First-principles data

CuAu3F9 (space group C2221) | r2SCAN | saturation magnetisation μ_0M_s 0.061 T
Co1 Sn1 Zr1 (space group P-62m) | r2SCAN | reflectance (λ = 450 nm) 53 % | reflectance (λ = 550 nm) 54 % | reflectance (λ = 633 nm) 55 % | reflectance (λ = 650 nm) 54 %